Calculated properties

Q: What does GGA-PBE give for body-centered cubic Au?
A: The mean distance from Au to its 8 nearest neighbours is 2.860 Å.